DFT results

Task: estimate the r²SCAN result for an O atom (bonded to 1 Ga and 2 Zn; 3.77 Å from the defect) at an O vacancy (charge 0; the missing O was bonded to 3 In; nearest metals In at 1.7 Å, In at 1.9 Å, In at 2.0 Å, Zn at 3.1 Å and Zn at 3.4 Å) in amorphous InGaZnO4 of low density (4.75 g/cm³) (remark: not checked against measurements; a learned potential made the glass; with the core hole its sign may differ).
Answer: O 1s XPS binding energy shift (initial-state approximation) referenced to the mean of all O sites in the defect-free film -0.35 eV and defect-induced initial-state shift in the O 1s binding energy of the same atom 0.04 eV